Crystal & Method & Remark & Result \\
\hline
amorphous arsenic-selenium (28 at.% As and 72 at.% Se) & r²SCAN+rVV10 & a learned potential made the glass; this method failed its lab check; its conductivities tend to be low & κ$_{AF}$ at 600 K 0.142 W/(m·K) \\
a-Nb-Zr-Te-O (cation ratio Nb:Zr:Te = 58:18:24) & r²SCAN+rVV10 & a learned potential made the glass & Cahill-Pohl lower limit to the thermal conductivity at 300 K 0.80 W/(m·K); high-temperature k$_{min}$ from the Cahill model 0.87 W/(m·K); longitudinal wave velocity 4.38 km s⁻¹; shear-wave velocity V$_{S}$ 2.42 km s⁻¹ \\